Simulation summary

HSE06 predicts that β-cadmium(II) oxalate has a lattice parameter a of 5.923 Å, a unit-cell edge length b of 5.403 Å and a unit cell dimension c of 6.490 Å. PBEsol gives In-site Zn in InSn (space group Pmmn, No. 59) (with 25% zinc) (remark: doubtful: the k-mesh, or the interpolation on it, may be too coarse) a lattice parameter a of 3.401 Å, a unit-cell edge length b of 4.097 Å and a unit cell dimension c of 7.115 Å. r²SCAN gives K₂CdCl₄ (space group C2/m, No. 12) a lattice parameter a of 12.94 Å, a unit-cell edge length b of 4.031 Å and a unit cell dimension c of 8.283 Å. r²SCAN predicts that Cd-site As in zinc-blende cadmium monosulfide (site fraction 1/16) has a lattice parameter a of 5.906 Å, a mean distance between the dopant and its 4 nearest neighbours of 2.534 Å and a volume change per atom of 0.963 %. r²SCAN predicts that Zr-site Rh (6-fold site) in hexagonal zirconium(II) oxide (space group P6̄2m, No. 189) (site fraction 1/18) has a lattice parameter a of 5.300 Å, a unit cell dimension c of 3.195 Å, a mean distance between the dopant and its 6 nearest neighbours of 2.457 Å and a volume change per atom of 0.652 %. r²SCAN gives Ag₁₀In₃SnSb₂ (space group Pm, No. 6) a lattice parameter a of 8.507 Å, a unit-cell edge length b of 4.288 Å and a unit cell dimension c of 9.266 Å. HSE06 predicts that Rb₂TeBr₄I₂ (space group C2/m, No. 12) has a lattice parameter a of 13.84 Å, a unit-cell edge length b of 7.923 Å, a unit cell dimension c of 8.138 Å, a density of 3.942 g cm⁻³, an average nearest-neighbor distance ⟨d_NN⟩ of 2.961 Å and a mean interatomic distance between rubidium and its 5 nearest neighbouring atoms of 3.669 Å. r²SCAN predicts that CdHgZn₂Te₄ (space group Amm2, No. 38) has a lattice parameter a of 4.466 Å, a unit-cell edge length b of 8.930 Å and a unit cell dimension c of 12.76 Å. r²SCAN gives P-site C (next to 2 Ga and 2 In) in In₃Ga₂P₂As₃ (space group Cm, No. 8) (site fraction 1/6) a lattice parameter a of 13.64 Å, a unit-cell edge length b of 4.042 Å, a unit cell dimension c of 10.05 Å, a mean distance between the dopant and its 4 nearest neighbours of 2.134 Å and a volume change per atom of -3.186 %. r²SCAN predicts that Sc₄Zn₃Al (space group R3̄m, No. 166) has a lattice parameter a of 4.728 Å, a unit cell dimension c of 23.18 Å, a density of 4.473 g cm⁻³, an average nearest-neighbor distance ⟨d_NN⟩ of 2.867 Å and a shortest nearest-neighbor distance of 2.845 Å. HSE06 predicts that Bi-site Re in eulytine (bismuth orthosilicate) (site fraction 1/8) has a lattice parameter a of 10.24 Å, a mean distance between the dopant and its 3 nearest neighbours of 1.990 Å and a volume change per atom of -3.362 %. r²SCAN gives S-site Se (site 2 of 3) in silver orthothiophosphate (space group Pmn2₁, No. 31) (site fraction 1/16) a lattice parameter a of 7.637 Å, a unit-cell edge length b of 6.950 Å, a unit cell dimension c of 6.469 Å, an average nearest-neighbor distance at the doped site of 2.211 Å and a volume change per atom of 0.123 %.